Calculated properties

Formula; Symmetry; Case; Theory; Remark; E_vac − E_CBM [eV]
Ba2PdPH; P21/m, monoclinic; (010) surface, 4.4 Å film; r2SCAN; -; 1.13
In2Sb4Te9; Cm, monoclinic; nanosheet, 1 layer; vdW-DF; doubtful; 4.50
CaFeO2Cl; C2/m; (100) surface, 18.7 Å film; HSE03; "not the ground state; doubtful: this k-mesh is coarse for a metal"; 4.83
BaMgF4; Cmc21, orthorhombic; (010) surface, 21.9 Å film; BEEF-vdW; -; 1.78
SnPtO4; Cmmm, orthorhombic; (010) surface, 13.2 Å film; HSE06; -; 6.49
CdBiS2Cl; C2/m; (110) surface, 11.3 Å film; MS-PBEl; -; 3.72
Cs2SnCl6; P-3m1, trigonal; (10-10) surface, 18.7 Å film; LDA; -; 3.82
Au2ZnAt4; I-42m, tetragonal; (101) surface, 17.1 Å film; r2SCAN; -; 4.14